DFT results

When the reaction SnCl2(g) + H* → SnHCl2* (insertion in a surface bond) at a surface Ge atom next to Si on Si(001)-2×1 with H termination (periodic cell with a 2.36 nm² cross section) is calculated with r2SCAN+rVV10, the Sn-Ge distance at the transition state (a bond that the reaction forms) is 2.75 Å, the Sn-H distance at the transition state (a bond that the reaction forms) is 1.89 Å, the Ge-H distance at the transition state (a bond that the reaction breaks) is 2.12 Å and the lower bound on the transition state's imaginary frequency is 253 cm-1.